{"compound": "amorphous Al₂O₃ surface at a coverage of 7.2 OH per nm²", "system": "surface O atom (bonded to 3 Al; accepting an H bond from O; 2.9 Å below the adsorbate-free surface's top heavy atom) beside intact adsorbed GaCl3, at a coverage of 0.90/nm²", "method": "r2SCAN+rVV10", "remark": "one small patch, and a learned potential made the glass; the surface is metastable, as it has a lower form; a bond of the surface opens", "shortest O–Al bond length [Å]": 1.78, "distance from O to its farthest bonded Al neighbor [Å]": 1.93, "acceptor···H separation in the H bond accepted from O–H [Å]": 1.68}